Computed values

Within DFT-r2SCAN, InGaBAs3 (Imm2) is found to have a lattice constant a of 3.852 Å, a lattice constant b of 3.852 Å, a lattice constant c of 17.16 Å, a density of 5.481 g/cm³ and a mean distance to the nearest neighbour of 2.343 Å.
PtCu₂ (P-3m1, no. 164) was studied in DFT-PBEsol, where its lattice constant a equals 2.660 Å, its lattice constant c equals 6.278 Å, its density equals 13.91 g/cm³ and its mean distance to the nearest neighbour equals 2.540 Å.
Within DFT-PBEsol, ZrSiC₂ (P3m1, no. 156) is found to have a lattice constant a of 3.369 Å, a lattice constant c of 5.348 Å, a density of 4.528 g/cm³ and a mean distance to the nearest neighbour of 1.951 Å.
Within DFT-PBEsol, molybdenum phosphide (P-6m2, no. 187) (uniaxial [0001] strain of -0.8%) is found to have a lattice constant a of 3.215 Å, a lattice constant c of 3.147 Å, a density of 7.480 g/cm³, a mean distance to the nearest neighbour of 2.434 Å, a shortest distance from P to its first shell of neighbours of 2.434 Å and a longest distance from P to its first shell of neighbours of 2.434 Å. Experimentally, unstrained MoP (P-6m2) has a density of 7.34 g/cm³. Experimentally, unstrained MoP (hP2, P-6m2) has a = 3.23 Å.